Computed values

Crystal  System  Functional  Remark  Electric quadrupole coupling constant C_Q of the ²H nucleus [MHz]  EFG tensor asymmetry
amorphous In-Ga-Zn-O (In:Ga:Zn = 2:3:1)  H atom (neighbours Zn at 1.69 Å (which has 4 O), In at 1.91 Å (4 O); nearest O at 2.51 and 2.69 Å) at an O vacancy holding one H (charge -1; as H on metal; the missing O was bonded to 1 In, 1 Ga and 1 Zn; nearest metals In at 1.8 Å, Zn at 2.1 Å, Ga at 2.3 Å, In at 3.2 Å and In at 3.3 Å)  LAK on r²SCAN geometries  such values missed their lab check, which had only other elements; a learned potential made the glass; it may ionize in a larger cell; metals trap two of the electrons, and in HSE06 such forms are almost never as stable as charge +1; includes a lasting rearrangement of the glass  0.061  0.27
amorphous In-Ga-Zn-O (In:Ga:Zn = 1:3:2)  H atom (of a hydroxyl; nearest O at 0.971 and 2.59 Å; its O has Zn at 2.04 Å (which has 4 O), Ga at 2.13 Å (6 O), In at 2.47 Å (5 O)) at interstitial H (charge -1; as a hydroxyl; nearest metals Zn at 2.4 Å, Ga at 2.4 Å, In at 2.7 Å, Zn at 2.8 Å and Zn at 2.8 Å)  HSE06 on r²SCAN geometries  such values missed their lab check, which had only other elements; a learned potential made the glass; metals trap two of the electrons, and in HSE06 such forms are almost never as stable as charge +1  0.292  0.04
amorphous In-Zn-O with In:Zn = 2:1  H atom (neighbours Zn at 1.80 Å (which has 3 O), In at 1.92 Å (4 O), Zn at 2.15 Å (4 O); nearest O at 2.60 and 2.73 Å) at an O vacancy holding one H (charge -1; as H on metal; the missing O was bonded to 2 In and 2 Zn; nearest metals Zn at 1.8 Å, In at 1.8 Å, Zn at 2.3 Å, In at 2.3 Å and Zn at 3.3 Å)  LAK on r²SCAN geometries  such values missed their lab check, which had only other elements; a learned potential made the glass; the structure isn't a minimum in HSE06; it may ionize in a larger cell; metals trap two of the electrons, and in HSE06 such forms are almost never as stable as charge +1  0.050  0.44
amorphous Ga-Zn oxide (Ga:Zn = 2:1)  H atom (neighbours Ga at 1.54 Å (which has 3 O), Zn at 2.16 Å (4 O); nearest O at 2.37 and 2.79 Å) at interstitial H (charge -1; as H on metal; nearest metals Ga at 1.5 Å, Zn at 2.2 Å, Ga at 2.7 Å, Ga at 3.2 Å and Zn at 3.7 Å)  HSE06 on r²SCAN geometries  such values missed their lab check, which had only other elements; a learned potential made the glass; usually not the lowest form at this charge  0.081  0.11